{"compound": "NaLaHfNbO6", "space_group": "F-43m, No. 216", "method": "r2SCAN", "formation energy from the elements [eV per atom]": -3.2}
{"compound": "MgCdSn2O4", "space_group": "Pm, No. 6", "system": "at p = 4 GPa", "method": "PBE+D3(BJ)", "lattice parameter along the a axis [Å]": 4.947, "b lattice parameter [Å]": 3.410, "c [Å]": 7.417, "mass per unit volume [g/cm^3]": 5.902, "mean nearest-neighbour distance [Å]": 2.067, "shortest Cd–X distance (X in the first shell) [Å]": 2.187}
{"compound": "CoPdNi2", "space_group": "C2/m, No. 12", "system": "+2% [100] uniaxial strain", "method": "PET-OMat-S (machine-learned potential)", "E_strained − E_unstrained [meV/atom]": 3.621, "σ (uniaxial, tension positive) [GPa]": 4.761}
{"compound": "PbSe", "system": "freestanding sheet, uniaxial strain of +1% in the sheet plane, transverse to the shortest primitive vector", "method": "PBEsol", "ionization potential (IP) [eV]": 4.4}
{"compound": "Hf3Fe2Si3", "space_group": "Cmcm, No. 63", "method": "PBE", "magnetic moment per atom [μB per atom]": 0.0}
{"compound": "In3YAl2N6", "space_group": "Cm, No. 8", "method": "HSE06@PBE", "computed min. direct gap [eV]": 1.912}
{"compound": "HgMg3S3Se", "space_group": "P3m1, No. 156", "system": "lattice parameters set to HgCd3S3Se values", "method": "HSE06@PBE", "computed band-gap energy [eV]": 1.4}
{"compound": "HfSSe", "space_group": "P2/m, No. 10", "system": "+1.5% biaxial strain parallel to (100)", "method": "PBE+D3(BJ)", "remark": "without LO-TO splitting", "highest-frequency Γ mode without LO–TO splitting [1/cm]": 305}